Computed values

| Crystal | Space group | measured | Theory | Formation energy [eV per atom] |
|---|---|---|---|---|
| monoclinic ScZr$_{3}$S$_{6}$ | C2/m | - | r2SCAN | -1.94 |
| AgGaSeS | I212121 | - | HSE06 | -0.61 |
| orthorhombic HoAu$_{3}$ | Pmmn | - | r2SCAN | -0.78 |
| trigonal KInMo$_{2}$O$_{8}$ | P-3m1 | - | r2SCAN | -2.13 |
| cubic Laves phase LaAl$_{2}$ | Fd-3m | formation enthalpy -36 kcal/mol (298 K) | PBEsol | -0.50 |
| orthorhombic YCrB$_{4}$ | Cmmm | - | r2SCAN | -0.70 |
| orthorhombic RbBr$_{2}$F | Cmcm | - | r2SCAN+rVV10 | -1.48 |
| L12 ZrPt3 | Pm-3m | ZrPt3 (P63/mmc): formation enthalpy -552 kJ/mol (298 K) | r2SCAN | -1.10 |